First-principles data

LaLuCu2O2Se2 (space group P4mm), -0.8% uniaxial strain along [100] | PBEsol (remark: without LO-TO splitting) | highest Γ-point phonon frequency: 495 1/cm